Formula & System & Functional & Remark & Result \\
\hline
gaseous La(bipy)(hfac)3 & from the crystal with space group P-1, 4 formula units per primitive cell, hypothetical packing copied from the Tb analogue, an ordered model of a disordered crystal & rev-vdW-DF2 & - & electric dipole moment 10.63 D; mean La-O bond length 2.475 Å; mean La-N bond length 2.682 Å \\
hydroxylated monoclinic HfO$_{2}$($\bar{1}$11) with terminal and bridging OH densities of 2.3 and 2.3 nm⁻² respectively & band of the antisymmetric C-H stretch of CH3 bonded to In (4 modes per cell) at the reacting site after the step O-H* + InMe3 → O-InMe2* + CH4, cell area 1.3 nm² & rev-vdW-DF2 & not checked against measurements; the product may have lower forms & infrared band strength per cell for out-of-plane polarisation 11 km/mol \\